DFT results

IrP2Zr6 (P-62m) was studied in r2SCAN, where its average volume of zirconium atoms by Bader partitioning equals 16.4 Å^3, its average volume of iridium atoms by Bader partitioning equals 26.9 Å^3 and its average volume of phosphorus atoms by Bader partitioning equals 24.0 Å^3.
Within r2SCAN, Rh6TiW (P4/mmm) is found to have an average volume of titanium atoms by Bader partitioning of 9.0 Å^3, an average volume of tungsten atoms by Bader partitioning of 13.0 Å^3 and an average volume of rhodium atoms by Bader partitioning of 15.0 Å^3.
Within r2SCAN, Bi5Gd9O5 (P4/n) is found to have an average volume of gadolinium atoms by Bader partitioning of 18.4 Å^3, an average volume of bismuth atoms by Bader partitioning of 44.9 Å^3 and an average volume of oxygen atoms by Bader partitioning of 14.1 Å^3.
EuPdAl4Si2 (P4/mmm) was studied in r2SCAN, where its average volume of europium atoms by Bader partitioning equals 19.4 Å^3, its average volume of palladium atoms by Bader partitioning equals 35.4 Å^3, its average volume of aluminum atoms by Bader partitioning equals 8.6 Å^3 and its average volume of silicon atoms by Bader partitioning equals 28.0 Å^3.
Ni3CoF8 (C222) was studied in r2SCAN+U, where its average volume of nickel atoms by Bader partitioning equals 9.1 Å^3, its average volume of cobalt atoms by Bader partitioning equals 9.2 Å^3 and its average volume of fluorine atoms by Bader partitioning equals 14.1 Å^3.
Within r2SCAN+rVV10, Ba2Bi2O2S3 (C2/m) is found to have an average volume of barium atoms by Bader partitioning of 25.3 Å^3, an average volume of bismuth atoms by Bader partitioning of 23.1 Å^3, an average volume of oxygen atoms by Bader partitioning of 15.1 Å^3 and an average volume of sulfur atoms by Bader partitioning of 30.9 Å^3.
Bi2K8Po (Immm) was studied in r2SCAN+rVV10, where its average volume of potassium atoms by Bader partitioning equals 26.3 Å^3, its average volume of bismuth atoms by Bader partitioning equals 79.8 Å^3 and its average volume of polonium atoms by Bader partitioning equals 78.8 Å^3.
Y4InSnN (Cmcm) was studied in r2SCAN, where its average volume of yttrium atoms by Bader partitioning equals 17.4 Å^3, its average volume of indium atoms by Bader partitioning equals 45.6 Å^3, its average volume of tin atoms by Bader partitioning equals 46.2 Å^3 and its average volume of nitrogen atoms by Bader partitioning equals 15.7 Å^3.